Calculated properties

DFT-PBEsol run on Fe2 Np1 Si2 in I4/mmm, No. 139, +3% isotropic strain within the (001) plane finished: volume = 15 Å³/atom
revTPSS run on Cd1 Na6 Sn2 in C2/m, No. 12 finished: density of states within about 0.2 eV of the Fermi level = 0.142 states/eV per atom